[r2SCAN+SOC] ScZr4Cu (P4/mmm), (110) surface, 4.5 Å film: calculated band gap = 0.0 eV
[DFT (r2SCAN)] monoclinic GeSi2 (Pm), Sb_Si (site 4 of 8), sublattice concentration 1/16 (remark: doubtful): substitution energy = 1.1 eV
[r2SCAN+D3(BJ)] Nb2Mo3S7Se3 (Cm), sheet, 1 layer: E_form = -1.0 eV per atom
[optPBE-vdW] Ag3CuIn3 (P63/mmc), (10-11) surface, 7.6 Å film: DOS near EF (about ±0.2 eV) = 0.434 states/eV per atom
[PET-OMat-S (machine-learned potential)] monoclinic Ru4NiSi5 (C2/m), (100)-oriented surface, 5.9 Å thin film: surface energy per unit area = 1.5 J m-2
[SevenNet-l3i5 (machine-learned potential)] ScRh2Ni (P4/mmm), Pt substituting for Ni, 1 in 8: substitution energy = -0.8 eV
[PBEsol+U] trigonal Ba3ScTi2O9 (P-3m1), Bi_Ti, sublattice concentration 1/4: DOS near EF (about ±0.4 eV) = 0.392 states/eV per atom, spin polarization near the Fermi level = -14.80 %, total spin moment ms of the cell = 0.776 Bohr magnetons, maximum site-projected spin moment = 0.129 Bohr magnetons
[MS-PBEl] Sc3TiPd4 (Fmmm): DOS near EF (about ±0.4 eV) = 0.807 states/eV per atom